First-principles data

transition-state theory on optB88-vdW//r2SCAN+rVV10 gives bis(ethylcyclopentadienyl)ruthenium adsorbed on Rh(111) (clean surface) (0.99 nm² supercell) (remark: not checked against measurements; crowded by its periodic images; its electronic state is in doubt; r2SCAN+rVV10's magnetism here may be an artefact; the adsorbed molecule has a nearly broken bond) a molecular desorption activation energy from the local Arrhenius slope at 250 °C of 2.32 eV, a log10 of the rate coefficient for molecular desorption in s⁻¹ at 150 °C of -9.2, a log10 of the rate coefficient for molecular desorption in s⁻¹ at 250 °C of -3.9, a log10 of the rate coefficient for molecular desorption in s⁻¹ at 350 °C of -0.3 and a log10 of the rate coefficient for molecular desorption in s⁻¹ at 450 °C of 2.2. transition-state theory on optB88-vdW//r2SCAN+rVV10 predicts that Mo(CO)6 adsorbed on a full inhibitor layer of benzenethiol (bound by PhSH → C6H5S* + ½ H2; 2.8 per nm²), less one molecule per cell, on bare TiN(100) (1.78 nm² cell) (remark: not checked against measurements; its electronic state is in doubt; with estimated vibrations) has a molecular desorption activation energy from the local Arrhenius slope at 250 °C of 1.08 eV, a log10 of the rate coefficient for molecular desorption in s⁻¹ at 150 °C of 6.0, a log10 of the rate coefficient for molecular desorption in s⁻¹ at 250 °C of 8.5 and a log10 of the rate coefficient for molecular desorption in s⁻¹ at 350 °C of 10.1. transition-state theory on optB88-vdW//r2SCAN+rVV10 predicts that Mo(CO)6 adsorbed on a full inhibitor layer of octylphosphonic acid (bound by OctPO3H2 + NH2* → PC8H18O3* + NH3; 4.3 per nm²) on amorphous Si3N4 with 4.3 NH2 and 4.3 NH per nm² (1.16 nm² cell) (remark: not checked against measurements; one patch of a glass that a learned potential made; the slab has a lower form; with estimated vibrations) has a molecular desorption activation energy from the local Arrhenius slope at 250 °C of 0.52 eV, a log10 of the rate coefficient for molecular desorption in s⁻¹ at 150 °C of 10.2, a log10 of the rate coefficient for molecular desorption in s⁻¹ at 250 °C of 11.4 and a log10 of the rate coefficient for molecular desorption in s⁻¹ at 350 °C of 12.2. transition-state theory on optB88-vdW//r2SCAN+rVV10 predicts that Mo(CO)6 adsorbed on a full inhibitor layer of octylphosphonic acid (bound by OctPO3H2 → OctPO3H2*; 4.5 per nm²), less one molecule per cell, on amorphous Al2O3 with 7.2 OH per nm² (1.11 nm² cell) (remark: not checked against measurements; one patch of a glass that a learned potential made; the reference layer relaxed to a lower form; the slab has a lower form; with estimated vibrations) has a molecular desorption activation energy from the local Arrhenius slope at 250 °C of 0.73 eV, a log10 of the rate coefficient for molecular desorption in s⁻¹ at 150 °C of 7.7, a log10 of the rate coefficient for molecular desorption in s⁻¹ at 250 °C of 9.4 and a log10 of the rate coefficient for molecular desorption in s⁻¹ at 350 °C of 10.5. transition-state theory on optB88-vdW//r2SCAN+rVV10 predicts that SiH3(NSi2H6) adsorbed on a full inhibitor layer of aniline (bound by aniline → C6H6N* + ½ H2; 2.7 per nm²) on W(110) (clean surface) (1.48 nm² supercell) (remark: not checked against measurements; it binds more strongly between the inhibitors; with estimated vibrations) has a molecular desorption activation energy from the local Arrhenius slope at 250 °C of 0.67 eV, a log10 of the rate coefficient for molecular desorption in s⁻¹ at 150 °C of 8.0, a log10 of the rate coefficient for molecular desorption in s⁻¹ at 250 °C of 9.6 and a log10 of the rate coefficient for molecular desorption in s⁻¹ at 350 °C of 10.6. transition-state theory on rev-vdW-DF2//r2SCAN+rVV10 gives bis(ethylcyclopentadienyl)ruthenium adsorbed on a full inhibitor layer of butyl(dimethylamino)dimethylsilane (bound by SiMe2(nBu)(NMe2) → SiC8H20N* + ½ H2; 1.9 per nm²) on Ru(0001) (clean surface) (1.57 nm² supercell) (remark: not checked against measurements; with estimated vibrations) a molecular desorption activation energy from the local Arrhenius slope at 250 °C of 0.54 eV, a log10 of the rate coefficient for molecular desorption in s⁻¹ at 150 °C of 11.7 and a log10 of the rate coefficient for molecular desorption in s⁻¹ at 250 °C of 13.0. transition-state theory on rev-vdW-DF2//r2SCAN+rVV10 predicts that bis(ethylcyclopentadienyl)ruthenium adsorbed on a full inhibitor layer of butanethiol (bound by BuSH → C4H9S* + H*; 0.7 per nm²) on dried amorphous SiO2, with strained, exposed Si and 1.4 free OH per nm² (1.45 nm² cell) (remark: not checked against measurements; one patch of a glass that a learned potential made; the slab has a lower form; with estimated vibrations) has a molecular desorption activation energy from the local Arrhenius slope at 250 °C of 0.71 eV, a log10 of the rate coefficient for molecular desorption in s⁻¹ at 150 °C of 9.8, a log10 of the rate coefficient for molecular desorption in s⁻¹ at 250 °C of 11.4 and a log10 of the rate coefficient for molecular desorption in s⁻¹ at 350 °C of 12.5. transition-state theory on optB88-vdW//r2SCAN+rVV10 predicts that tetraisopropoxohafnium adsorbed on a full inhibitor layer of (dimethylamino)trimethylsilane (bound by SiMe3(NMe2) + H* → SiC3H9* + C2H7N; 2.5 per nm²) on amorphous HfO₂ film surface with an areal OH density of 6.7/nm² (1.19 nm² supercell) (remark: not checked against measurements; crowded by its periodic images; one patch of a glass that a learned potential made; with estimated vibrations) has a molecular desorption activation energy from the local Arrhenius slope at 250 °C of 1.34 eV, a log10 of the rate coefficient for molecular desorption in s⁻¹ at 150 °C of 3.9, a log10 of the rate coefficient for molecular desorption in s⁻¹ at 250 °C of 6.9 and a log10 of the rate coefficient for molecular desorption in s⁻¹ at 350 °C of 9.0. transition-state theory on r2SCAN+rVV10 predicts that HfCl4 adsorbed on a full inhibitor layer of pyridine (bound by pyridine → C5H4N* + H*; 3.8 per nm²), less one molecule per cell, on bare TiSi₂ (C54) (001) (1.57 nm² supercell) (remark: not checked against measurements; the slab has a lower form; with estimated vibrations) has a molecular desorption activation energy from the local Arrhenius slope at 250 °C of 1.83 eV, a log10 of the rate coefficient for molecular desorption in s⁻¹ at 150 °C of -4.2, a log10 of the rate coefficient for molecular desorption in s⁻¹ at 250 °C of 0.0 and a log10 of the rate coefficient for molecular desorption in s⁻¹ at 350 °C of 2.8. transition-state theory on optB88-vdW//r2SCAN+rVV10 gives bis(acetylacetonato)dioxomolybdenum adsorbed on Pt(111) (clean surface) (1.67 nm² supercell) (remark: not checked against measurements; its electronic state is in doubt) a molecular desorption activation energy from the local Arrhenius slope at 250 °C of 1.75 eV, a log10 of the rate coefficient for molecular desorption in s⁻¹ at 150 °C of 2.9, a log10 of the rate coefficient for molecular desorption in s⁻¹ at 250 °C of 6.9, a log10 of the rate coefficient for molecular desorption in s⁻¹ at 350 °C of 9.6 and a log10 of the rate coefficient for molecular desorption in s⁻¹ at 450 °C of 11.5. transition-state theory on r2SCAN+rVV10 gives H2O adsorbed on a full inhibitor layer of (dimethylamino)dimethyl(octyl)silane (bound by SiMe2(nOct)(NMe2) → SiC12H28N* + ½ H2; 1.3 per nm²) on Cu(111) (clean surface) (1.48 nm² supercell) (remark: this method missed its lab check on layers' densities and losses) a molecular desorption activation energy from the local Arrhenius slope at 250 °C of 0.29 eV, a log10(ν_des / s⁻¹) for desorption of the intact molecule at 250 °C of 14.4, a log10 of the rate coefficient for molecular desorption in s⁻¹ at 150 °C of 10.9, a log10 of the rate coefficient for molecular desorption in s⁻¹ at 250 °C of 11.6, a log10 of the rate coefficient for molecular desorption in s⁻¹ at 350 °C of 12.0 and a log10 of the rate coefficient for molecular desorption in s⁻¹ at 450 °C of 12.3. transition-state theory on r2SCAN+rVV10 predicts that HfCl4 adsorbed on a full inhibitor layer of acetic acid (bound by AcOH → C2H3O2* + ½ H2; 5.2 per nm²), less one molecule per cell, on clean c-TaN(100), distorted (1.54 nm² supercell) (remark: not checked against measurements; its electronic state is in doubt; the ideal slab's distortion is peculiar to this cell; with estimated vibrations) has a molecular desorption activation energy from the local Arrhenius slope at 250 °C of 2.98 eV, a log10(ν_des / s⁻¹) for desorption of the intact molecule at 250 °C of 18.0, a log10 of the rate coefficient for molecular desorption in s⁻¹ at 150 °C of -17.5, a log10 of the rate coefficient for molecular desorption in s⁻¹ at 250 °C of -10.7 and a log10 of the rate coefficient for molecular desorption in s⁻¹ at 350 °C of -6.1. transition-state theory on rev-vdW-DF2//r2SCAN+rVV10 gives dicarbonyl(cyclopentadienyl)cobalt adsorbed on a full inhibitor layer of acetylacetone (enol) (bound by Hacac → C5H7O2* + ½ H2; 2.7 per nm²), less one molecule per cell, on bare Co(0001) (1.47 nm² cell) (remark: not checked against measurements; with estimated vibrations) a molecular desorption activation energy from the local Arrhenius slope at 250 °C of 2.13 eV, a log10 of the rate coefficient for molecular desorption in s⁻¹ at 150 °C of -6.8, a log10 of the rate coefficient for molecular desorption in s⁻¹ at 250 °C of -1.9 and a log10 of the rate coefficient for molecular desorption in s⁻¹ at 350 °C of 1.4.